Calculated properties

- CoNi2PtSi5 in P3m1, (11-20) face, film 5.6 angstroms in thickness: r2SCAN meta-GGA surface energy per unit area 1.6 J/m2
- Co4TaW in P-3m1: SevenNet-l3i5 (machine-learned potential) (remark: without LO-TO splitting) maximum zone-center phonon frequency (no LO-TO splitting) 367 cm^-1
- BCrW in Pnma, (100) face, film 8.8 angstroms in thickness: r2SCAN+rVV10 vacuum work function 5.0 eV
- V5B2C in I4/mcm, neutral C-on-B antisite, 32-atom cell: DFT (PBEsol) mean density of states in a window of roughly ±0.4 eV centred on EF 0.435 states/eV per atom
- Cu2STe in P4mm, nanosheet, 1L: DFT-LDA (remark: doubtful: it includes the strain energy of another functional's geometry) E_f -0.1 eV/atom
- U2Fe2Sn in P4/mbm, (100) surface, 3.6 Å film: SOGGA (remark: doubtful) magnetization M 0.6 μ_B/atom
- NiO4Zn2 in Imma, Cd at the Zn position (6-fold site), substituted fraction x = 1/8: DFT (PBEsol) substitution energy 1.6 eV
- MgO8V4 in Pm, neutral Mg-on-vanadium antisite defect (site 4 of 4), supercell of 26 atoms: r2SCAN meta-GGA mean density of states in a window of roughly ±0.4 eV centred on EF 0.314 states/eV per atom, near-EF spin polarization 99.99 %, total spin magnetic moment of the cell 9 Bohr magnetons, highest spin magnetic moment among all atomic sites 1.297 Bohr magnetons
- Bi2GeTe4 in R-3m, Na at the Ge position, substituted fraction x = 1/4: PET-OMat-S (machine-learned potential) (remark: doubtful: it includes the strain energy of another functional's geometry) substitution energy -1.3 eV
- Fe4H4TiZr3 in Fmm2: PBEsol+DMFT largest persistent d-electron local moment in the paramagnet 0.850 Bohr magnetons, largest instantaneous d-shell magnetic moment 1.855 Bohr magnetons, quasiparticle mass enhancement 2.327
- AgCu3Ni2Sn2 in R-3m, (11-20) face, film 6.4 angstroms in thickness: DFT-LDA (remark: doubtful: it includes the strain energy of another functional's geometry) surface energy per unit area 1.3 J/m2
- AlMoV6 in Pm-3: DFT-LDA mean density of states in a window of roughly ±0.4 eV centred on EF 1.088 states/eV per atom